Simulation summary

## reaction Mo((CH3)3CN)2(N(CH3)2)* → Mo((CH3)3CN)2* + N(CH3)2* on Mo(111)
RPBE//rev-vdW-DF2 results
remark: this method puts whole depositions too far uphill
surface reaction energy ΔE, each adsorbate in its own cell: -0.65 eV

## CH$_3$CH$_2$CHCH$_2$* → CH$_3$CHCHCH$_2$* + H* on Ru(0001)
r²SCAN+rVV10//rev-vdW-DF2 results
remark: not checked against measurements
surface reaction energy ΔE, each adsorbate in its own cell: -0.43 eV